- Mn4FeH3 (C2/m): r²SCAN atomic volume 9.2 Å3/atom
- SrLa2O4 (Pm): r²SCAN calculated density 5.97 g cm⁻³, cohesive energy 6.43 eV/atom
- Li(NH3)Br (P2_1): HSE computed minimum direct band gap 5.77 eV
- RbNdSe2 (R-3m): r2SCAN+rVV10 (remark: 4f levels left out) computed bandgap energy 2.19 eV
- K2CaBeF6 (Fm-3m): r²SCAN atomic volume 12.8 Å3/atom
- ReCo2Pd2 (I4/mmm), double counting: fixed, kelvin: 600: PBEsol+DMFT at 600 K with a fixed double counting, paramagnetic DMFT gap in the paramagnetic phase 0.0 eV, effective mass enhancement from dynamical mean-field theory 1.8, Sommerfeld coefficient γ per formula unit from DMFT 24.8 mJ/(mol K²), max. long-lived local moment mz (DMFT, PM phase) 0.7 Bohr magnetons, maximum instantaneous local moment along a single axis (DMFT) 1.61 Bohr magnetons
- Rb2AgFeCl6 (Fm-3m): HSE calculated density 3.39 g cm⁻³
- Zr5Nb11N4 (P4mm): r²SCAN magnetic moment 0.00 Bohr magnetons per atom